Calculated properties

a-SiO$_{2}$ terminated by OH at an areal density of 4.1 nm⁻², band of the rock of CH3 bonded to N (the 3rd highest in wavenumber of 3 such; 2 modes per cell) at the reacting site before the step O-H* + (O)2Hf(C5H5)(NMe2)* → (O)3Hf(C5H5)* + HNMe2 (earlier: HfCp(NMe2)3 binds at O-H and loses NMe2 as HNMe2, then the grafted group loses NMe2 as HNMe2 to another O-H), A$_{cell}$ = 1.5 nm² / r2SCAN+rVV10 (remark: such values missed their lab check in r2SCAN+rVV10; one small patch, and a learned potential made the glass) / ν̃_harm of the band's lowest-wavenumber component: 1077 cm-1 / ν̃_harm of the band's highest-wavenumber component: 1090 cm-1
clean (111) surface of iridium, band of the antisymmetric Ru-C stretch of CH bonded to two C and Ru (mixed with the skeletal bend at CH bonded to two C and Ru; 2 modes per cell) at the reacting site after the step RuCp2 → Ru(C5H5)* + C5H5*, A$_{cell}$ = 1.0 nm² / r2SCAN+rVV10 (remark: such values missed their lab check in r2SCAN+rVV10; the product may have lower forms) / ν̃_harm of the band's lowest-wavenumber component: 320 cm-1 / ν̃_harm of the band's highest-wavenumber component: 342 cm-1